Calculated properties

At the DFT (PBE) level, monoclinic Sb₄Bi₃I₃ in #12 shows a mean distance from the I site to its first shell of neighbours of 3.231 Å.